Simulation summary

Ag₂CuNTe₄ in P4̄2₁m; r2SCAN+SOC; formation energy: 0.3 eV/atom
Zr8Ru3Pd in P4/mmm; DFT (PBEsol); formation energy: -0.4 eV/atom